monoclinic K₂Ce(NO₃)₆ (P2₁/c) / hybrid DFT (HSE06) / calculated bandgap 3.21 eV
tetragonal SrCa₂MgPd (P4/mmm) / DFT (r2SCAN) / abs(CQ) for Ca 3.85 MHz / max. NQR freq. (Ca) 0.823 MHz / main component Vzz of the EFG tensor at Mg -2.87 ×10²¹ V/m² / quadrupole asymmetry parameter for magnesium 0.00 / abs(CQ) for Mg 13.8 MHz / max. NQR freq. (Mg) 4.15 MHz
Rb2SmYTe4 (P2/m) / r2SCAN+rVV10 / m*_DOS (electrons) 1.2 m₀ / electron effective density of states (Nc) at 300 K 3.4e+19 cm^-3 / energy separation to the next conduction band 0.01 eV / effective hole mass 0.54 m₀ / mh* (DOS) 1.1 m₀ / effective density of states at the valence band edge at 300 K 2.8e+19 cm^-3
tetragonal RhIrAl₂ (P4/mmm) / DFT (r2SCAN) / Rh 4d PDOS at EF (states/eV/Rh atom) 0.42 / Ir 5d PDOS at EF (states/eV/Ir atom) 0.30 / Al 3p PDOS at EF (states/eV/Al atom) 0.11
monoclinic MnIn₅I₇ (Cm) / r2SCAN+U+rVV10 / depth of the other spin channel's band edge below the valence band maximum 0.03 eV / opposite-spin CBM relative to the overall CBM 0.06 eV
tetragonal EuAu₂Si₂ (I4/mmm) / DFT (r2SCAN) / nearest-neighbour Si–Si distance 2.33 angstrom / shortest Au–Si bond length 2.57 angstrom / shortest Eu–Si bond length 3.29 angstrom
monoclinic KCdInCl₄ (P2₁/m) / r2SCAN+rVV10 / shortest Cd–Cl bond length 2.44 angstrom / shortest In–Cl bond length 3.05 angstrom / shortest K–Cl bond length 3.14 angstrom
monoclinic LaP₅ (P2₁/m) / DFT (r2SCAN) / stiffness matrix element C46 -11.5 GPa
orthorhombic MoNi₄Cu₂ (Cmmm) / DFT (r2SCAN) / μ0M 0.043 T / spin polarization at the Fermi level -11 %
rhombohedral Y₈Sn₃BiTe₄ (R-3m) / r2SCAN+rVV10 / shortest Y–Sn bond length 3.03 angstrom / shortest Y–Bi bond length 3.09 angstrom / shortest Y–Te bond length 3.13 angstrom
tetragonal Ti₅ZnIn₄ (P4/mmm) / DFT (r2SCAN) / average volume per atom 18.3 A^3/atom
monoclinic TiNi₄Ge (C2/m) / DFT (r2SCAN) / Drude plasma frequency 3.75 eV / root-mean-square Fermi velocity 3.39 ×10⁵ m/s / electrical resistivity times electron MFP 12.8 ×10⁻¹⁶ Ω m² / lowest plasma frequency ωp 3.27 eV / Drude plasma energy (maximum over directions) 4.48 eV / ρλ product along the best axis 9.00 ×10⁻¹⁶ Ω m²
orthorhombic KBeMnSe₃ (Cmcm) / hybrid DFT (HSE06) / calculated bandgap 0.00 eV
monoclinic Cu₂AuGa₂ (C2/m) / DFT (r2SCAN) / reflectivity for light of wavelength 450 nm 64 % / reflectivity for light of wavelength 550 nm 69 % / reflectivity for light of wavelength 633 nm 72 % / reflectivity for light of wavelength 650 nm 72 %
cubic Rb₂NaIrO₆ (Fm-3m) / DFT (r2SCAN) / main component Vzz of the EFG tensor at Rb 0.00 ×10²¹ V/m² / main component Vzz of the EFG tensor at Na 0.00 ×10²¹ V/m² / main component Vzz of the EFG tensor at Ir 0.00 ×10²¹ V/m² / main component Vzz of the EFG tensor at O 3.76 ×10²¹ V/m² / quadrupole asymmetry parameter for oxygen 0.00 / abs(CQ) for O 2.33 MHz
hexagonal Y₃Mg₃PtGa₂ (P-62m) / DFT (r2SCAN) / rigidity modulus 44.0 GPa / Young modulus 110 GPa / Poisson's coefficient ν 0.24 / density 5.62 g cm⁻³ / K 71.5 GPa / elastic anisotropy (universal index) 0.52
tetragonal Sr₂LaFe₂O₇ (I4/mmm) / r2SCAN+U / spectral width of the hyperbolic regime 0.74 eV / absorptive part ε2 of the interband dielectric function averaged from 800 to 2500 nm 3.2
rhombohedral TlPbTeI (R3m) / r2SCAN+rVV10 / average Bader volume per Tl atom 34.1 Å3 / average Bader volume per Pb atom 28.4 Å3 / average Bader volume per Te atom 42.7 Å3 / average Bader volume per I atom 47.0 Å3
YAc(AsO4)2 (I-4) / DFT (r2SCAN) / average volume per atom 13.0 A^3/atom
monoclinic InAtBr (Cm) / r2SCAN+rVV10 shifted to the HSE06 gap / n(589 nm) at 25° from c 2.21 / n(589 nm) at 14° from the a axis 2.44 / refractive index along the b axis at 589 nm 2.68
trigonal Sc₂Cu₆Al (P-3m1) / DFT (r2SCAN) / bare Drude plasma energy 4.47 eV / lowest unscreened intraband plasma energy over electric-field directions 4.26 eV / first (lowest) plasmon energy 13.31 eV / Q_LSP (−ε′/ε″) at 633 nm 1.0 / solar absorptance of an opaque sample 31 % / luminous transmittance of a 10 nm thick film 38 %
monoclinic SrNiGa (C2/m) / DFT (r2SCAN) / L* 79 / a* value 0.00 / b* value 4 / CIELAB chroma C* 4
trigonal Mg₃Au (P-3c1) / DFT (r2SCAN) / Drude plasma frequency 5.23 eV / root-mean-square Fermi velocity 8.89 ×10⁵ m/s / electrical resistivity times electron MFP 17.1 ×10⁻¹⁶ Ω m² / lowest plasma frequency ωp 4.50 eV / Drude plasma energy (maximum over directions) 5.56 eV / ρλ product along the best axis 15.7 ×10⁻¹⁶ Ω m²
hexagonal VCoGa (P6₃/mmc) / DFT (r2SCAN) / ρλ product along the least favorable axis 13.2 ×10⁻¹⁶ Ω m²